Computed values

Si(100)-(2×1):H with one H bonded to each Si of every dimer, band of the bend of SiH bonded to three Si (4 modes per cell) at the reacting site after the step Si-H* + Si(nPr)Cl3 → Si-Si(nPr)Cl2* + HCl, cell covering 1.2 square nanometres | PBEsol (remark: the product may have lower forms) | harmonic wavenumber (intensity-weighted mean) 587 cm-1
NH2/NH-terminated β-Si3N4(0001) (6.0 NH2 nm⁻², 6.0 NH nm⁻²), band of the wag of CH2 bonded to two C (one mode per cell) at the reacting site after the step N-H* + Si(nPr)Cl3 → N-Si(nPr)Cl2* + HCl, cell covering 1.5 square nanometres | rev-vdW-DF2 (remark: such values missed their lab check in r2SCAN+rVV10; the product may have lower forms) | harmonic wavenumber 1326 cm-1
hydroxylated monoclinic HfO2(-111), with 2.3 terminal OH and 2.3 bridging OH per nm², band of the O-H stretch of OH bonded to Hf (one mode per cell) at the reacting site before the step O-H* + MoO2Cl2 → O-MoO2Cl* + HCl, 1.3 nm² cell | rev-vdW-DF2 (remark: such values missed their lab check in r2SCAN+rVV10) | harmonic wavenumber 3684 cm-1
α-quartz SiO2(0001) with 9.7 F per nm², band of the Si-F stretch of F bonded to Si (the higher in wavenumber of 2 such; one mode per cell), cell covering 1.4 square nanometres | r2SCAN+rVV10 (remark: such values missed their lab check in r2SCAN+rVV10) | harmonic wavenumber 1002 cm-1
2H-MoS2, interstitial hydrogen, 2H polytype, at the measured lattice, charge 0, Cs symmetry, local vibrational mode: the 2nd highest of 3, a bend or wag of H across its bond to S | r²SCAN | harmonic wavenumber 631 cm-1 | harmonic wavenumber (³⁴S in place of ³²S at an S 1.40 Å from the defect's H) 630 cm-1
α-Al2O3 (R-3c), C on Al's site, charge +3, C1 but nearly C3 symmetry, local vibrational mode: the 2nd highest of 3 | PBEsol at r2SCAN's lattice (remark: its lab check passed, but had no case like this) | harmonic wavenumber 1380 cm-1